Calculated properties

Task: estimate the DFT-r2SCAN result for K2Li3InS4 (potassium lithium indium sulfide) in Ibam.
Answer: density 2.54 g cm⁻³ and cohesive energy 3.43 eV per atom

Task: estimate the r2SCAN+rVV10 result for the Sc-Ru-In compound Sc2RuIn in P4/mmm.
Answer: density 6.65 g cm⁻³, ΔE vs. competing phases -96 meV per atom, cohesive energy 5.10 eV per atom and D(EF) 0.30 per eV per atom

Task: estimate the DFT-r2SCAN result for TaAsS2 in R-3m.
Answer: density 6.04 g cm⁻³, ΔE vs. competing phases 18 meV per atom, cohesive energy 5.07 eV per atom and D(EF) 0.50 per eV per atom

Task: estimate the DFT-r2SCAN result for InTaS2 in P-6m2.
Answer: density 7.14 g cm⁻³, ΔE vs. competing phases -36 meV per atom, cohesive energy 5.07 eV per atom and D(EF) 0.34 per eV per atom

Q: What does r2SCAN+rVV10 give for Cs3LuAs2 in Pccm?
A: The density is 4.84 g cm⁻³, the ΔE vs. competing phases is 1 meV per atom and the cohesive energy is 3.05 eV per atom.

Task: estimate the DFT-r2SCAN result for Ir3PtB (iridium platinum boride) in P-3m1.
Answer: density 20.00 g cm⁻³, cohesive energy 6.70 eV per atom and D(EF) 1.113 per eV per atom

Task: estimate the r2SCAN+rVV10 result for Ca2Th3 in P-3m1.
Answer: density 7.43 g cm⁻³, cohesive energy 4.58 eV per atom and D(EF) 1.423 per eV per atom

Task: estimate the DFT-r2SCAN result for CoAl3O6 in R3.
Answer: density 4.60 g cm⁻³, ΔE vs. competing phases 24 meV per atom and cohesive energy 6.04 eV per atom

Task: estimate the DFT-r2SCAN result for the La-Tb-Al compound La2TbAl6 in C2/m.
Answer: density 4.75 g cm⁻³, ΔE vs. competing phases 49 meV per atom and D(EF) 0.43 per eV per atom

Q: What does DFT-r2SCAN give for Hf2CN in P4/mmm?
A: The density is 13.22 g cm⁻³, the cohesive energy is 7.84 eV per atom and the D(EF) is 0.21 per eV per atom.

Q: What does r2SCAN+rVV10 give for Ra2RuH6 (radium ruthenium hydride) in P-3m1?
A: The density is 7.24 g cm⁻³, the ΔE vs. competing phases is 77 meV per atom and the cohesive energy is 3.20 eV per atom.

Task: estimate the DFT-PBEsol result for V3AsN in Cmcm.
Answer: density 6.94 g cm⁻³ and D(EF) 0.92 per eV per atom

Q: What does DFT-r2SCAN give for Na2PtH6 (sodium platinum hydride) in P6_3mc?
A: The density is 4.27 g cm⁻³ and the cohesive energy is 2.84 eV per atom.

Task: estimate the DFT-r2SCAN result for AgSbO3 in Fd-3m.
Answer: density 6.78 g cm⁻³, ΔE vs. competing phases -54 meV per atom and cohesive energy 3.94 eV per atom

Q: What does DFT-r2SCAN give for NaBaLaCl6 (sodium barium lanthanum chloride) in P3?
A: The density is 3.61 g cm⁻³, the ΔE vs. competing phases is 2 meV per atom and the cohesive energy is 4.32 eV per atom.

Q: What does r2SCAN+D4 give for CdI (cadmium iodide) in C2/m?
A: The density is 5.48 g cm⁻³.